ScZrSe, slab model of the (101) surface, film thickness ~10 Å, plane indexed on the ordered lattice, Y replacing the outermost Sc atoms by MS-B86bl => work function 3.07 eV